| formula | symmetry | system | functional | remark | result |
|---|---|---|---|---|---|
| Ga4In2S3Te3 | #8 | - | rev-vdW-DF2 | - | ΔEf -0.45 eV atom⁻¹ |
| Al3Pd4Y | #166 | - | HISS | - | average DOS within approximately ±0.4 eV of the Fermi level 0.325 states/eV per atom |
| PtZn3 | #221 | neutral H in an interstitial position (H_{i}), 32 atoms per supercell | rVV10 | - | average DOS within approximately ±0.4 eV of the Fermi level 0.263 states/eV per atom |
| Bi2Ti(101) | #140 | slab thickness = 6.7 Å | GGA-PBEsol | - | vacuum work function 4.19 eV |
| LiO | Pnma | (001) surface, 15.4 Å film | rVV10 | - | ionisation energy 4.02 eV |
| AsOY(100) | #44 | slab thickness = 3.9 Å | r2SCAN meta-GGA | - | CBM depth below vacuum 3.53 eV |
| Cu2In2SiGeSe8 | C2 | - | HSE06 hybrid DFT | - | ΔEf -0.52 eV atom⁻¹ |
| CuMnSe3Sr | #11 | neutral Sr monovacancy (VSr), 24-atom cell, μi = μi(pure element) | r²SCAN+rVV10 | doubtful: it includes the strain energy of another functional's geometry | formation energy E_f 5.00 eV |
| Br6Cs2Ta(110) | #225 | slab thickness = 7.5 Å | rev-vdW-DF2 | - | average DOS within approximately ±0.2 eV of the Fermi level 1.320 states/eV per atom |
| AsCs2H4O8P | #5 | - | r2SCAN meta-GGA | - | enthalpy of mixing ΔH_mix from the Fdd2 end members CsH2PO4 and CsH2AsO4 0.854 meV per atom |
| Au3Ca2Zn6(10-10) | #189 | slab thickness = 6.6 Å | GGA-PBEsol | - | surface energy σ 1.03 J m-2 |
| InGa3Se4 | Cm | sheet, 2 layers | r²SCAN+D4 | doubtful | CBM depth below vacuum 4.10 eV |